cadmium(II) selenide (CdSe) (#186), substitutional Cl solute on the Se site at the (0001) deformation fault (I2), charge +1; r2SCAN (VASP); Q_Bader(Cl), site nearest the fault plane -0.7 e; minimum Cl–Cd separation for the site nearest the fault plane 2.827 angstrom; off-center displacement of Cl at the site closest to the fault plane 0.01 angstrom; chlorine Bader net charge away from the fault (bulk-like site) -0.7 e; minimum Cl–Cd distance far from the fault plane 2.830 angstrom; off-center displacement of Cl far from the fault 0.01 angstrom
bare Ir(111), Cl atom (bonded to Si) of intact adsorbed SiCl2, coverage 0.98 per nm²; r2SCAN on r2SCAN+rVV10 geometries (remark: at best metastable, as a reacted form is lower); Cl Bader charge (ground state) -0.73 e; final-state partial charge on Cl from Bader analysis, including the charge of the core hole -0.05 e; number of electrons gained by the adsorbate on core-hole formation from Bader analysis, which overestimates the charge transfer 0.82
pristine monoclinic ZrO2(-111), Cl atom (in Cl3Si; bonded to Si) of the adsorbed product of the step SiCl3* → SiCl2* + Cl* (earlier: Si2Cl6 dissociates at its bond to SiCl3; SiCl3 = trichlorosilyl), coverage 0.75 per nm²; r2SCAN on r2SCAN+rVV10 geometries (remark: the product may have lower forms); Cl Bader charge (ground state) -0.74 e; final-state partial charge on Cl from Bader analysis, including the charge of the core hole 0.01 e; number of electrons gained by the adsorbate on core-hole formation from Bader analysis, which overestimates the charge transfer 0.22
Ru(0001) with one hcp-bound O atom per four top-layer Ru atoms (2×2 periodicity), Cl atom (bonded to W; one of 2 alike) of intact adsorbed WOCl4, coverage 0.99 per nm²; r2SCAN on r2SCAN+rVV10 geometries (remark: at best metastable, as a reacted form is lower); Cl Bader charge (ground state) -0.48 e; final-state partial charge on Cl from Bader analysis, including the charge of the core hole 0.07 e; number of electrons gained by the adsorbate on core-hole formation from Bader analysis, which overestimates the charge transfer 0.70
HfO2(-111) (monoclinic, hydroxylated, 2.3 terminal OH nm⁻² + 2.3 bridging OH nm⁻²), Cl atom (in Cl5W; bonded to W; Cl-W 2.28 Å; one of 2 alike) of reacted WCl6 (split into Cl5W (on Hf and O) and Cl (on Hf)), coverage 0.76 per nm²; r2SCAN on r2SCAN+rVV10 geometries (remark: other products may be lower); Cl Bader charge (ground state) -0.42 e; CLS_max − CLS_min for Cl 2p3/2 over like atoms (initial state) 0.35 eV
clean α-Al2O3(0001) surface, Cl atom (bonded to Al of the surface) of reacted WCl6 (split into Cl5OW (with O from the slab, on Al) and Cl (on Al)), coverage 0.73 per nm²; r2SCAN on r2SCAN+rVV10 geometries (remark: other products may be lower); Cl Bader charge (ground state) -0.80 e; final-state partial charge on Cl from Bader analysis, including the charge of the core hole 0.02 e; number of electrons gained by the adsorbate on core-hole formation from Bader analysis, which overestimates the charge transfer 0.16
clean Rh(111), Cl atom (in Cl3Si; bonded to Si, and to Rh of the surface; one of 2 alike) of the adsorbed product of the step SiCl4 → SiCl3* + Cl*, coverage 1.01 per nm²; r2SCAN on r2SCAN+rVV10 geometries (remark: the product may have lower forms); Cl Bader charge (ground state) -0.66 e; final-state partial charge on Cl from Bader analysis, including the charge of the core hole -0.08 e; number of electrons gained by the adsorbate on core-hole formation from Bader analysis, which overestimates the charge transfer 0.69
silanol-terminated SiO2 (α-cristobalite, (101) face) with 4.9 single ≡Si–OH sites per nm², Cl atom (in ClH3NSi; bonded to Si) of the adsorbed product of the step O-SiHCl2* + NH3 → O-SiHCl(NH2)* + HCl (earlier: SiHCl3 binds at O-H and loses Cl as HCl), coverage 0.61 per nm²; r2SCAN on r2SCAN+rVV10 geometries (remark: the product may have lower forms); Cl Bader charge (ground state) -0.77 e; final-state partial charge on Cl from Bader analysis, including the charge of the core hole 0.04 e; number of electrons gained by the adsorbate on core-hole formation from Bader analysis, which overestimates the charge transfer 0.10
bare TiN(100) surface, Cl atom (bonded to Ti of the surface; one of 2 alike) of reacted WCl6 (split into Cl4W (on N and Ti) and 2 × Cl (on Ti)), coverage 0.86 per nm²; r2SCAN on r2SCAN+rVV10 geometries (remark: other products may be lower); Cl Bader charge (ground state) -0.64 e; final-state partial charge on Cl from Bader analysis, including the charge of the core hole 0.01 e; number of electrons gained by the adsorbate on core-hole formation from Bader analysis, which overestimates the charge transfer 0.54; CLS_max − CLS_min for Cl 2p3/2 over like atoms (initial state) 0.05 eV
dinickel silicide (Ni2Si) (#62), Cl(i) migration, at the highest saddle for diffusion in three dimensions, Cl next to 5 Ni and 2 Si, host Ni displaced off the lattice sites; r2SCAN; Bader charge on Cl -0.73 e; Bader atomic volume of chlorine 12.8 Å3
hydroxylated β-Ga2O3(010) (5.8 terminal OH/nm², 5.8 bridging OH/nm²), Cl atom (in Cl3Ti; bonded to Ti; one of 2 alike) of the adsorbed product of the step O-H* + TiCl4 → O-TiCl3* + HCl, coverage 0.73 per nm²; r2SCAN on r2SCAN+rVV10 geometries (remark: the product may have lower forms); Cl Bader charge (ground state) -0.58 e; final-state partial charge on Cl from Bader analysis, including the charge of the core hole 0.08 e; number of electrons gained by the adsorbate on core-hole formation from Bader analysis, which overestimates the charge transfer 0.28